formula & symmetry & system & method & remark & result \\
\hline
4H-SiC & P6_3mc & substitutional phosphorus impurity at the silicon site next to a vacant silicon site, h and k Si sites, moment 2 μB for q = +1 and 3 μB for q = 0, metastable structure for q = +1 & hybrid DFT (HSE06) & the same atoms are lower as another defect; may be a broken-symmetry spin state; the spin is unsure; such energies were too low in their lab check & vertical emission energy for recombination of a conduction band electron with the defect in charge state +1 2.11 eV; E_opt (vertical), electron photoionization to the conduction band from charge 0 2.64 eV; E_em^vert (h⁺ capture, initial q = 0) 0.50 eV; vertical excitation energy from the VBM to the defect level, initial charge state +1 1.03 eV \\
monoclinic ZrO2 & - & substitutional scandium impurity at the zirconium site next to a substitutional titanium impurity at the zirconium site, charge 0, spin 1/2, about C1 symmetry, nucleus: Zr with 7 O at 2.04 to 2.26 Å, 2.18 Å from the atom with the most spin & hybrid DFT (HSE06) & a lower, rearranged state exists; the isotropic part is numerically unsure by about 3 MHz; the isotropic part lacks core polarization & isotropic component of the ⁹¹Zr hyperfine tensor 10.3 MHz \\
GaAlSb2 & P-4m2 & substitutional lead impurity at the aluminum site, ordered alloy & r2SCAN+rVV10 with HSE06 band edges & spin-orbit coupling matters here, and is left out; this method missed its lab check & E(1+/0) - E_VBM 0.96 eV; E_CBM - E(1+/0) 0.14 eV \\
aqueous cleavage of the Si-O bond of Si(OSiH3)2(O⁻)-OSiH3 (a cluster model of SiO2 in an alkali) by F⁻ & - & 1 M etchant, 3 more waters treated explicitly, associative channel & LC-ωPBE-D3(BJ)/SMD//B3LYP-D4 & this method missed its lab check; a structure keeps a stray imaginary mode; continuum solvation is poor at so high a charge & ΔG‡ at 25 °C (maximum rise in G from the reactants or any prior minimum) 84.8 kJ/mol; log10 of the Eyring rate constant per bond (s⁻¹) at 25 °C and 1 M etchant -2.1 \\